| Compound | Space group | Method | Enthalpy of formation [eV per atom] |
|---|---|---|---|
| IrAl₅ | I4/mcm | PBE | -0.45 |
| Na₂BeH₄ | P3̄m1 | r²SCAN | -0.27 |